Within r²SCAN, RbIrSe2 in P-3m1 is found to have a softest optical mode frequency at q = 0 (negative if unstable) of 68.35 cm⁻¹, a lattice thermal conductivity (κxx + κyy + κzz)/3 at 300 K of 9.043 W m-1 K-1, a phonon thermal conductivity perpendicular to the c-axis at 300 K of 12.19 W m-1 K-1, a c-axis lattice thermal conductivity at 300 K of 2.758 W m-1 K-1 and a mean phonon thermal conductivity κph at 300 K, excluding phonon-isotope scattering of 9.335 W m-1 K-1.
Within revTPSS, HfCuAl2 in P4/mmm is found to have a cell volume per atom of 15.6 Å³ per atom.